First-principles data

Hf6PtAl2 (P-62m) was studied in r2SCAN, where its atomic volume equals 20.1 A^3/atom. Within SevenNet-l3i5 (machine-learned potential), Y2O2S (C2/c) is found to have an atomic volume of 17.3 A^3/atom. Ga3AlP2As2 (Pmm2) was studied in HSE06, where its atomic volume equals 21.6 A^3/atom. Within WC, TiAgAl2 (P-6m2) is found to have an atomic volume of 16.2 A^3/atom.